- the aqueous oxidation of the Si-Ge bond of Si(GeH3)(OH)2-GeH3 (a cluster model of SiGe) by H2O2 with F⁻, 3 further explicit waters, etchant at 1 mol/L, its parts already together, multistep oxidation: ωB97M-V/SMD//B3LYP-D4 (remark: this method missed its lab check) electronic energy ΔE of the prereaction complex referenced to the free reactants -54.1 kJ/mol, ΔE‡_el (separated reactants → TS1, Si-F bond formation) -30.9 kJ/mol, ΔE_elec of the first intermediate (adduct) vs. separated reactants -44.7 kJ/mol, electronic energy of the post-cleavage intermediate Int2 (new ligand on the central atom) relative to the separated-reactant asymptote -59.0 kJ/mol, electronic energy of the third transition state relative to the separated reactants (Ge-O forms, O-O breaks and 2 H transfers) 0.9 kJ/mol, electronic energy of the exit-channel complex relative to the separated-reactant asymptote -525.2 kJ/mol
- Si–N bond cleavage in Si(NH2)3-NHCH3 (a cluster model of SiCN) by F⁻ in aqueous solution, 3 additional explicit H₂O, etchant at 1 mol L⁻¹, associative reaction path: ωB97M-V/SMD//B3LYP-D4 (remark: this method missed its lab check) electronic energy ΔE of the prereaction complex referenced to the free reactants -40.8 kJ/mol, ΔE‡_el (separated reactants → TS1, Si-F bond formation) -5.0 kJ/mol, ΔE_elec of the first intermediate (adduct) vs. separated reactants -28.6 kJ/mol, electronic energy of the hydrogen-transfer transition state (TS2) referenced to the infinitely separated reactants -21.9 kJ/mol, ΔEel(separated reactants → adduct IM2) -44.4 kJ/mol, electronic energy ΔE of the third TS (rupture of the Si–N bond) measured from the isolated reactants -6.8 kJ/mol
- aqueous-phase Ge–H bond breaking by F⁻ attack on a GeH2(GeH3)–H cluster representing germanium, 3 more waters included explicitly, 1 mol dm⁻³ etchant, proceeds directly with no adduct: ωB97M-V/SMD//B3LYP-D4 (remark: this method missed its lab check) electronic energy ΔE of the prereaction complex referenced to the free reactants -20.7 kJ/mol, electronic energy of the transition state relative to the separated reactants (Ge-F forms, Ge-H breaks and H transfer) 122.9 kJ/mol, electronic energy of the exit-channel complex relative to the separated-reactant asymptote 14.9 kJ/mol
- aqueous oxidation of the Si-H bond of Si(OSiH3)2(SiH3)-H (a cluster model of silicon's native oxide) by peracetic acid, 3 more waters included explicitly, 1 mol dm⁻³ etchant, oxidation proceeds stepwise: ωB97M-V/SMD//B3LYP-D4 (remark: this method missed its lab check) electronic energy ΔE of the prereaction complex referenced to the free reactants -36.4 kJ/mol, electronic energy of TS1 (Si–O bond formation and 2 H transfers) relative to the separated reactants 5.4 kJ/mol, electronic energy ΔE of the addition intermediate referenced to the free reactants -0.8 kJ/mol, electronic energy of the second transition state relative to the separated reactants (H-O forms, Si-H breaks, O-O breaks and H transfer) 30.0 kJ/mol, electronic energy of the exit-channel complex relative to the separated-reactant asymptote -511.3 kJ/mol
- the aqueous cleavage of the Sn-O bond of Sn(CH3)(OH)2-OSn(OH)2CH3 (a cluster model of a tin-oxo resist) by two HF, 3 further explicit waters, etchant at 1 mol/L, its parts already together, a path on which the metal first binds the new group: ωB97M-V/SMD//B3LYP-D4 (remark: this method missed its lab check; includes the metal's uptake of water; the metal may hold too few waters; forms with a further bridge, which can be much lower, were left out) electronic energy ΔE of the prereaction complex referenced to the free reactants -111.8 kJ/mol, ΔE‡_el (separated reactants → TS1, Sn-F bond formation) -65.3 kJ/mol, electronic energy change from the separated reactants to the first intermediate (metal bearing a new group other than water, bond still intact) -94.6 kJ/mol, electronic energy of the transition state involving 2 hydrogen transfers (TS2) referenced to the infinitely separated reactants -89.4 kJ/mol, Eel(INT2) − Eel(separated reactants) with the bond intact and a new non-H2O ligand on the metal -119.0 kJ/mol, electronic energy of the third intermediate relative to the separated reactants (with the bond whole and a new group other than water on the metal) -154.6 kJ/mol
- aqueous cleavage of the Si-O bond of SiF3-OAs(OH)2 (a cluster model of arsenic-doped oxide) by water (helped by H3PO4), 3 additional explicit H₂O, etchant at 1 mol L⁻¹, associative reaction path: ωB97M-V/SMD//B3LYP-D4 (remark: this method missed its lab check) electronic energy ΔE of the prereaction complex referenced to the free reactants -37.6 kJ/mol, ΔE‡_el (separated reactants → TS1, Si-O bond formation) -37.2 kJ/mol, ΔE_elec of the first intermediate (adduct) vs. separated reactants -54.3 kJ/mol, electronic energy of the hydrogen-transfer transition state (TS2) referenced to the infinitely separated reactants -23.4 kJ/mol, ΔEel(separated reactants → adduct IM2) -55.9 kJ/mol, ΔE(TS3, H transfer) relative to isolated reactants -30.5 kJ/mol
- ethylenediamine-assisted hydrolysis of the Si–N bond in the silicon nitride cluster model Si(NHSiH3)2F-NHSiH3 in aqueous solution, 3 additional explicit H₂O, etchant at 1 mol L⁻¹, associative reaction path: ωB97M-V/SMD//B3LYP-D4 (remark: this method missed its lab check) electronic energy ΔE of the prereaction complex referenced to the free reactants -35.4 kJ/mol, ΔE‡_el (separated reactants → TS1, Si-O bond formation) -23.0 kJ/mol, ΔE_elec of the first intermediate (adduct) vs. separated reactants -45.7 kJ/mol, electronic energy of the hydrogen-transfer transition state (TS2) referenced to the infinitely separated reactants -44.9 kJ/mol, ΔEel(separated reactants → adduct IM2) -78.5 kJ/mol, ΔE(TS3, H transfer) relative to isolated reactants -34.6 kJ/mol
- Si–C bond cleavage by aqueous NH2O⁻ in the low-k organosilicate cluster model Si(OH)3-CH3, 3 additional explicit H₂O, etchant at 1 mol L⁻¹, associative reaction path: ωB97M-V/SMD//B3LYP-D4 (remark: this method missed its lab check) electronic energy ΔE of the prereaction complex referenced to the free reactants -83.9 kJ/mol, ΔE‡_el (separated reactants → TS1, Si-O bond formation) -40.7 kJ/mol, electronic energy ΔE of the addition intermediate referenced to the free reactants -56.4 kJ/mol, electronic energy of the second transition state (Si–C bond breaking with hydrogen transfer) with respect to the isolated reactants 71.8 kJ/mol, electronic energy of the exit-channel complex relative to the separated-reactant asymptote -152.1 kJ/mol
- wet chemical oxidation of the Si-Si bond in silicon (cluster model SiH2(OH)-SiH3) by aqueous HO2⁻, 3 more waters included explicitly, 1 mol dm⁻³ etchant, oxidation proceeds stepwise: ωB97M-V/SMD//B3LYP-D4 (remark: this method missed its lab check) electronic energy ΔE of the prereaction complex referenced to the free reactants -65.1 kJ/mol, ΔE‡_el (separated reactants → TS1, Si-O bond formation) -45.8 kJ/mol, electronic energy ΔE of the addition intermediate referenced to the free reactants -63.6 kJ/mol, electronic energy of the second transition state relative to the separated reactants (Si-O forms, Si-Si breaks, O-O breaks and H transfer) -41.0 kJ/mol, electronic energy of the exit-channel complex relative to the separated-reactant asymptote -608.7 kJ/mol
- hydrolytic cleavage of the Ge-Ge bond of GeH(GeH3)(OH)-GeH3 in liquid water (cluster model for Ge), microsolvated by 3 additional waters, in pure water, direct adduct-free channel: ωB97M-V/SMD//B3LYP-D4 (remark: this method missed its lab check) electronic energy ΔE of the prereaction complex referenced to the free reactants -37.3 kJ/mol, electronic energy of the first transition state relative to the separated reactants (Ge-O forms and Ge-Ge breaks) 105.7 kJ/mol, electronic energy ΔE of the intermediate (scissile bond broken, incoming group attached to the center) with respect to the free reactants 89.4 kJ/mol, electronic energy of the hydrogen-transfer transition state (TS2) referenced to the infinitely separated reactants 91.7 kJ/mol, electronic energy of the exit-channel complex relative to the separated-reactant asymptote -26.0 kJ/mol
- Ti–N bond-breaking step in wet etching of surface-oxidized titanium nitride by aqueous HF with H3O⁺ (Ti(OH)3-NH2 cluster), pathway with the new ligand coordinating to the metal first, 3 additional explicit waters, preformed etchant complex at 1 mol/L: ωB97M-V/SMD//B3LYP-D4 (remark: this method missed its lab check; includes the metal's uptake of water; the metal may hold too few waters) electronic energy ΔE of the prereaction complex referenced to the free reactants -132.7 kJ/mol, electronic energy of TS1 (Ti–F bond formation and 2 H transfers) relative to the separated reactants -99.4 kJ/mol, reaction intermediate electronic energy (bond not yet cleaved, incoming non-water group coordinated to the metal, zero at infinitely separated reactants) -168.4 kJ/mol, electronic energy of the second transition state (Ti–N bond breaking with hydrogen transfer) with respect to the isolated reactants -120.4 kJ/mol, electronic energy of the exit-channel complex relative to the separated-reactant asymptote -167.2 kJ/mol
- the aqueous cleavage of the Si-N bond of SiH(NH2)2-NHSiH3 (a cluster model of hydrogen-rich nitride or polysilazane) by HF, 3 further explicit waters, etchant at 1 mol/L, associative path: ωB97M-V/SMD//B3LYP-D4 (remark: this method missed its lab check) electronic energy ΔE of the prereaction complex referenced to the free reactants -53.0 kJ/mol, ΔE‡_el (separated reactants → TS1, Si-F bond formation) -49.3 kJ/mol, ΔE_elec of the first intermediate (adduct) vs. separated reactants -120.2 kJ/mol, electronic energy of the hydrogen-transfer transition state (TS2) referenced to the infinitely separated reactants -70.1 kJ/mol, ΔEel(separated reactants → adduct IM2) -70.8 kJ/mol, electronic energy of the third transition state relative to the separated reactants (Si-O forms and H transfer) -46.1 kJ/mol